First-principles data

We ran MACE-MPA-0 (machine-learned potential) on Ca2MgSnN [P4/mmm] and found that its cell volume per atom is 22 Å³/atom. We ran PET-OMAD-S (machine-learned potential) on In4GaNAs4 [I-4] and found that its lowest optical phonon frequency at Γ (imaginary shown as negative) is 56.74 cm^-1. We ran optB88-vdW on Mg6HfO8 [Fm-3m] and found that its formation energy per atom is -3.1 eV per atom. We ran r2SCAN+rVV10 on Li2GeMoN4 [I-4] and found that its calculated band gap is 2.0 eV.